Calculated properties

| Crystal | Space group | System | Theory | Remark | Nearest-neighbor Nb–As distance (4 As atoms) [Å] | Nb–As stretching force constant for the 4 nearest As neighbors [eV/Å²] |
|---|---|---|---|---|---|---|
| zinc-blende GaAs | F-43m | Nb on Ga's site, neutral, 2 unpaired electrons | PBEsol | from a small supercell, whose images affect the defect strongly | 2.51 | 8.7 |